Simulation summary

Calculations on Ca incorporated on the Mg sublattice (Ca$_{Mg}$) (site 2 of 2) in Mg$_3$Zn$_4$O$_7$ in Imm2 (1 of 6 replaced) with PBEsol+D3 yield a calculated widest gap near the Fermi level of 1.764 eV and a calculated gap between filled and empty levels of 1.764 eV.
Calculations on Ga$_2$AlInSe$_6$ in Cm with TM (remark: doubtful: it includes the strain energy of another functional's geometry) yield an energy of mixing from GaAlSe3 and GaInSe3 in the Cmc21 structure of 5.545 meV/atom.
With SevenNet-l3i5 (machine-learned potential), we obtain for a neutral P antisite on the In site (P$_{In}$) (site 1 of 5) in In$_5$AlP$_5$Sb in P3m1 (relative to the pure elements, supercell of 48 atoms) a defect formation energy of 1.29 eV.
Calculations on Ir$_4$Rh in I4/m with HSE06 yield a density of states within about 0.2 eV of the Fermi level of 0.808 states/eV per atom.
With PBEsol, we obtain for Cs$_4$TeHI in I4mm a volume of 45.2 Å³ per atom.
Calculations on Sb incorporated on the vanadium sublattice (Sb$_{V}$) in LuVO$_4$ in C2/c (1 of 4 replaced) with HSE06 yield a lattice constant a of 5.026 Å, a lattice constant c of 11.02 Å, a mean distance from the doped site to its 4 nearest neighbours of 1.871 Å and a change in volume per atom of 2.027 %.
With PET-MAD-S 1.6 (machine-learned potential), we obtain for Sc$_5$Pd$_4$Zn in P4/mmm a bulk modulus of 93 GPa.
Calculations on HfZrS$_3$Te in Pm with vdW-DF-cx yield a density of states within about 0.4 eV of the Fermi level of 0.182 states/eV per atom.
With HSE06, we obtain for Mg$_2$HgZn$_2$Te$_5$(100) in Imm2 (8.9 Å thick layer) an ionization potential of 5.89 eV.
Calculations on Pt$_2$Ag$_3$ in P4$_2$/m with PBEsol yield an energy of formation of 0.02 eV per atom.
With PBEsol+DMFT, we obtain for Mn$_4$Co$_3$Ni(110) in P4/mmm (6.0 Å thick layer) a largest lasting moment of a d shell in the paramagnet of 3.740 μB and a largest instantaneous moment of a d shell of 3.853 μB.
With LDA, we obtain for Cu incorporated on the Sn sublattice (Cu$_{Sn}$) in scrutinyite-type SnO$_2$ (1 of 16 replaced) a net spin moment of the cell of 0.998 μB and a largest spin moment on one atom of 0.393 μB.